{"compound": "triclinic CsPu3O9", "space_group": "#2", "method": "r2SCAN+U", "computed min. direct gap [eV]": 0.99, "computed energy gap including spin-orbit interaction [eV]": 0.87}
{"compound": "monoclinic Ba6PtS5", "space_group": "#12", "method": "HSE06 hybrid DFT", "computed min. direct gap [eV]": 3.35, "computed energy gap including spin-orbit interaction [eV]": 3.21, "computed minimum vertical band gap in the presence of SOC [eV]": 3.25}